Computed values

Compound	Case	Theory	Remark	Result
gas-phase protolysis Rh(C2H4)2(acac) + HI → Rh(C2H4)2I + Hacac	Hacac: acetylacetone (enol), acac: acetylacetonate	ωB97X-D3(BJ)	-	Rh–O bond distance (reacting bond, first reactant) 2.05 Å; Mayer's bond order for the reacting rhodium-oxygen bond in the first-listed reactant 0.72; Hirshfeld charge of Rh in the first reactant 0.36 e; d(H–I) of the reacting bond in the second reactant 1.61 Å; Mayer bond order of the second reactant's reacting hydrogen–iodine bond 0.99
aqueous Nb-O scission with F⁻ as the etching species (NbO(OH)2-ONbO(OH)2 cluster for Nb2O5)	3 additional explicit waters, etchant concentration 1 mol/L, via initial coordination of the entering group to the metal	ωB97M-V/SMD//B3LYP-D4	this method missed its lab check; no saddle was found, so a constrained structure stands in for it; includes the metal's uptake of water; the metal may hold too few waters; forms with a further bridge, which can be much lower, were left out	electronic energy ΔE of the second TS (rupture of the Nb–O bond) measured from the separated reactants -103.7 kJ/mol
amorphous In-Ga-O with In:Ga = 1:5	In atom (bonded to 6 O; 2.93 Å from the defect) at interstitial H (charge +1; as a hydroxyl; nearest metals Ga at 2.3 Å, In at 2.6 Å, Ga at 2.7 Å, In at 2.9 Å and In at 2.9 Å)	r2SCAN	not checked against measurements; a learned potential made the glass; without the cell's charged background, about 0.2 eV higher per unit of positive charge; with the core hole its sign may differ	initial-state ΔBE(In 1s) vs. the In mean in the defect-free film 0.25 eV; In 1s binding energy shift in the initial-state approximation, relative to the same atom without the defect 0.36 eV
clean monoclinic HfO2(-111) surface	C atom (bonded to 3 H and Pt, and to Hf of the surface) of intact adsorbed Pt(MeCp)Me3, θ = 0.76 nm⁻²	r2SCAN ΔSCF on r2SCAN+rVV10 geometries	not checked against measurements	core-level C 1s binding-energy shift (relative to C bonded to 3 H and Pt in gaseous Pt(MeCp)Me3) 0.13 eV; initial-state part of the C 1s shift (relative to C bonded to 3 H and Pt in gaseous Pt(MeCp)Me3) 1.34 eV; final-state (screening) part of the C 1s shift (relative to C bonded to 3 H and Pt in gaseous Pt(MeCp)Me3) -1.21 eV
amorphous In-Ga oxide (In:Ga = 1:1)	O atom (bonded to 3 In and 1 Ga at 1.85 to 2.51 Å), defect-free, quenched sample 6	HSE06 on r2SCAN geometries	such values missed their lab check; a learned potential made the glass	¹⁷O quadrupole coupling C_Q (eQV_zz/h) -3.97 MHz
the reaction AlCl3* → AlCl2* + Cl* on Mo(110)	-	RPBE//rev-vdW-DF2	this method puts whole depositions too far uphill	energy of reaction with all species adsorbed separately -0.30 eV
amorphous In-Ga-O with In:Ga = 1:2	Ga atom (bonded to 4 O; 3.32 Å from the defect) at an O vacancy holding two H (charge +2; as one H on metal and a hydroxyl; the missing O was bonded to 3 Ga; nearest metals Ga at 1.8 Å, Ga at 2.3 Å, Ga at 2.7 Å, Ga at 3.0 Å and Ga at 3.0 Å)	LAK on r2SCAN geometries	such values missed their lab check; a learned potential made the glass	C_Q(⁷¹Ga) -13.3 MHz
reaction Al(C2H5)Br* → Al(C2H5)* + Br* on Al-terminated D023-ZrAl3(110)	-	optB88-vdW//rev-vdW-DF2	the same calculation in rev-vdW-DF2 missed its lab check	reaction barrier measured from the adsorbed reactant 0.08 eV